{"formula": "ThIrAl(0001)", "sg": "P6̄2m", "case": "outermost layer Ir₂Al₃, subsurface Th₃Ir and, on the other side, outermost layer Th₃Ir, subsurface Ir₂Al₃", "xc": "r2SCAN", "mean surface energy [J/m²]": 1.86, "mean tensile surface stress averaged over directions [N/m]": 1.1}
{"formula": "Ba2BiO4", "sg": "P1", "case": "(001) surface, ending in O over O, 2 Ba and 2 O and, on the other side, ending in O over O, 2 Ba and O", "xc": "r2SCAN", "mean surface energy [J/m²]": 0.60, "mean tensile surface stress averaged over directions [N/m]": 0.7}
{"formula": "Co8Zn", "sg": "I4/mmm", "case": "(100) surface, ending in Co2Zn over 3 Co and, on the other side, ending in 3 Co over 3 Co", "xc": "r2SCAN", "mean surface energy [J/m²]": 2.44, "mean tensile surface stress averaged over directions [N/m]": 1.6}
{"formula": "Sr₂AlSbO₆(100)", "sg": "Fm3̄m", "case": "outermost layer AlSbO₄, subsurface Sr₂O₂ and, on the other side, outermost layer Sr₂O₂, subsurface AlSbO₄", "xc": "r2SCAN", "mean surface energy [J/m²]": 1.41, "filled surface states above valence top [eV]": 0.48, "empty surface states below conduction bottom [eV]": 1.47, "mean tensile surface stress averaged over directions [N/m]": 2.7}
{"formula": "Tb2CoGa8", "sg": "P4/mmm", "case": "(001) surface, ending in 2 Ga over Co and, on the other side, ending in TbGa over 2 Ga", "xc": "r2SCAN", "mean surface energy [J/m²]": 1.20, "mean tensile surface stress averaged over directions [N/m]": 2.0}
{"formula": "BiCu3Se4", "sg": "I-42m", "case": "(110) surface, ending in BiCuSe2 over Se and, on the other side, ending in Se over 2 Cu", "xc": "r2SCAN", "mean surface energy [J/m²]": 0.30, "mean tensile surface stress averaged over directions [N/m]": 0.5}
{"formula": "Y2Mn2Si2C", "sg": "C2/m", "case": "(20-1) surface, ending in C over Y and, on the other side, ending in Y over Mn", "xc": "r2SCAN", "mean surface energy [J/m²]": 2.01, "mean tensile surface stress averaged over directions [N/m]": 0.4}
{"formula": "La3YAl8", "sg": "P3m1", "case": "(10-11) surface, ending in half a plane of La over LaAl and, on the other side, ending in half a plane of La over 2 Al, Al, 2 Al, La and YAl", "xc": "r2SCAN", "mean surface energy [J/m²]": 1.22, "mean tensile surface stress averaged over directions [N/m]": 1.4}
{"formula": "La₆P₃SeS₂(100)", "sg": "C2/m", "case": "outermost layer La₂PS, subsurface La₂PS and, on the other side, outermost layer La₂PSe, subsurface La₂PS", "xc": "r2SCAN+rVV10", "mean surface energy [J/m²]": 0.81, "mean tensile surface stress averaged over directions [N/m]": 1.1}
{"formula": "D022 TaNi₃(101)", "sg": "I4/mmm", "case": "outermost layer Ni, subsurface Ta and, on the other side, outermost layer Ni, subsurface Ni and Ta", "xc": "r2SCAN", "mean surface energy [J/m²]": 3.10, "mean tensile surface stress averaged over directions [N/m]": 2.4}
{"formula": "La21Mn8C12Bi7", "sg": "Fm-3m", "case": "(111) surface, ending in La over Mn and, on the other side, ending in Mn over 3 C", "xc": "r2SCAN", "mean surface energy [J/m²]": 0.94, "mean tensile surface stress averaged over directions [N/m]": 0.8}
{"formula": "Ag₃Cu₃P₂S₈(011)", "sg": "P1", "case": "outermost layer Ag, subsurface S and CuS", "xc": "r2SCAN", "mean surface energy [J/m²]": 0.22, "mean tensile surface stress averaged over directions [N/m]": -0.4}
{"formula": "BaLa₅Te₈(101)", "sg": "I4̄", "case": "outermost layer Te, subsurface La and 2 Te and, on the other side, outermost layer La, subsurface Te and Ba", "xc": "r2SCAN+rVV10", "mean surface energy [J/m²]": 0.75, "mean tensile surface stress averaged over directions [N/m]": 0.0}
{"formula": "Sc4Ir3Zn", "sg": "R-3m", "case": "(0001) surface, ending in Zn over Sc and, on the other side, ending in Sc over Ir and Sc", "xc": "r2SCAN", "mean surface energy [J/m²]": 1.62, "mean tensile surface stress averaged over directions [N/m]": 1.6}
{"formula": "alpha-sodium aluminum hexahydride(001)", "case": "outermost layer H, subsurface 2 Na and, on the other side, outermost layer H, subsurface H and NaAl", "xc": "r2SCAN", "mean surface energy [J/m²]": 0.42, "filled surface states above valence top [eV]": 0.28, "mean tensile surface stress averaged over directions [N/m]": 0.3}
{"formula": "CrFe₃Al₂(001)", "sg": "Cmmm", "case": "outermost layer 3 Al, subsurface 3 Fe and, on the other side, outermost layer 3 Fe, subsurface Cr₂Al", "xc": "r2SCAN", "mean surface energy [J/m²]": 2.11, "mean tensile surface stress averaged over directions [N/m]": 2.2}
{"formula": "Ru₂P (diruthenium phosphide)", "sg": "Pnma", "case": "(100) slab, outermost layer Ru, subsurface Ru and, on the other side, outermost layer Ru, subsurface 2 P", "xc": "r2SCAN", "mean surface energy [J/m²]": 2.20, "mean tensile surface stress averaged over directions [N/m]": 3.5}
{"formula": "MnFe₃Si₄(101̄1)", "sg": "R3", "case": "outermost layer MnSi, subsurface FeSi and, on the other side, outermost layer Fe, subsurface Si", "xc": "r2SCAN", "mean surface energy [J/m²]": 1.95, "mean tensile surface stress averaged over directions [N/m]": 1.5}
{"formula": "Eu₈In₃(010)", "sg": "P1̄", "case": "outermost layer half a layer of Eu, subsurface In and, on the other side, outermost layer half a layer of Eu, subsurface Eu₂In", "xc": "r2SCAN", "mean surface energy [J/m²]": 0.68, "mean tensile surface stress averaged over directions [N/m]": 0.4}
{"formula": "zinc blende mercury selenide(111)", "case": "outermost layer Se, subsurface Hg and, on the other side, outermost layer Hg, subsurface Se", "xc": "r2SCAN+rVV10", "mean surface energy [J/m²]": 0.68, "mean tensile surface stress averaged over directions [N/m]": -0.7}
{"formula": "YBi₁₂O₂₀(111)", "sg": "I23", "case": "outermost layer 3 O, subsurface 3 Bi, 3 O and 3 O and, on the other side, outermost layer Bi₃O₇, subsurface 3 O", "xc": "r2SCAN", "mean surface energy [J/m²]": 0.45, "mean tensile surface stress averaged over directions [N/m]": 0.3}
{"formula": "Mg₆TiO₈(100)", "sg": "Fm3̄m", "case": "outermost layer O, subsurface Mg₄O₂ and, on the other side, outermost layer Mg₂TiO₄, subsurface O", "xc": "r2SCAN", "mean surface energy [J/m²]": 1.06, "filled surface states above valence top [eV]": 0.41, "mean tensile surface stress averaged over directions [N/m]": 2.5}
{"formula": "Ba₂SrB₁₈(001)", "sg": "P4/mmm", "case": "outermost layer half a layer of Ba, subsurface B, 4 B, B and Ba and, on the other side, outermost layer half a layer of Ba, subsurface B, 4 B, B and Sr", "xc": "r2SCAN", "mean surface energy [J/m²]": 2.45, "mean tensile surface stress averaged over directions [N/m]": 0.6}
{"formula": "CaPd₃P(111)", "sg": "Aea2", "case": "outermost layer P, subsurface Pd", "xc": "r2SCAN", "mean surface energy [J/m²]": 1.19, "mean tensile surface stress averaged over directions [N/m]": 1.1}
{"formula": "TaCrSi", "sg": "P-62m", "case": "(11-20) surface, ending in Cr over 2 Ta and, on the other side, ending in 2 Cr over 3 Si", "xc": "r2SCAN", "mean surface energy [J/m²]": 3.23, "mean tensile surface stress averaged over directions [N/m]": 0.5}
{"formula": "RuSb(100)", "sg": "Pnma", "case": "outermost layer half a layer of Sb, subsurface Sb and, on the other side, outermost layer half a layer of Sb, subsurface 2 Ru", "xc": "r2SCAN", "mean surface energy [J/m²]": 1.92, "mean tensile surface stress averaged over directions [N/m]": 1.6}
{"formula": "Sr₂InTaO₆(111̄)", "sg": "C2/m", "case": "outermost layer Sr₁.₅O₁.₅ (out of Sr₂O₂), subsurface O and, on the other side, outermost layer Sr₀.₅O₀.₅ (out of Sr₂O₂), subsurface O", "xc": "r2SCAN", "mean surface energy [J/m²]": 1.29, "filled surface states above valence top [eV]": 0.34, "empty surface states below conduction bottom [eV]": 1.03, "mean tensile surface stress averaged over directions [N/m]": 1.1}
{"formula": "ErZn₁₂(100)", "sg": "I4/mmm", "case": "outermost layer Zn, subsurface Zn and 4 Zn and, on the other side, outermost layer ErZn₄, subsurface Zn", "xc": "r2SCAN", "mean surface energy [J/m²]": 1.16, "mean tensile surface stress averaged over directions [N/m]": 2.1}
{"formula": "Cu3SiO4", "sg": "I-42m", "case": "(114) surface, ending in half a plane of Cu over CuSiO and, on the other side, ending in half a plane of Cu over 2 O", "xc": "r2SCAN", "mean surface energy [J/m²]": 0.84, "mean tensile surface stress averaged over directions [N/m]": 0.4}
{"formula": "BaIrO₃ (barium iridate)", "sg": "C2/c", "case": "(110) slab, outermost layer half a layer of Ba₂Ir₂, subsurface O", "xc": "r2SCAN", "mean surface energy [J/m²]": 0.84, "mean tensile surface stress averaged over directions [N/m]": 0.1}
{"formula": "Ta₃Ru₅B₂(100)", "sg": "P4/mbm", "case": "outermost layer Ta, subsurface Ru and, on the other side, outermost layer B, subsurface Ru", "xc": "r2SCAN", "mean surface energy [J/m²]": 3.12, "mean tensile surface stress averaged over directions [N/m]": 1.9}
{"formula": "SrMgCoF₆(101̄1)", "sg": "P3̄1c", "case": "outermost layer F, subsurface F and Co and, on the other side, outermost layer F, subsurface F and Mg", "xc": "r2SCAN+U", "mean surface energy [J/m²]": 0.76, "filled surface states above valence top [eV]": 0.24, "empty surface states below conduction bottom [eV]": 0.70, "mean tensile surface stress averaged over directions [N/m]": 0.4}